Simulation summary

SrNi6Al12 intermetallic (R-3m) by r²SCAN -> Bader volume averaged over Sr sites 19.4 Å³, Bader volume averaged over Ni sites 26.0 Å³, Bader volume averaged over Al sites 9.6 Å³
Y2AgZn4Ga3 intermetallic (P-4m2) by r²SCAN -> reflectance (λ = 450 nm) 50 %, reflectance (λ = 550 nm) 50 %, reflectance (λ = 633 nm) 51 %, reflectance (λ = 650 nm) 53 %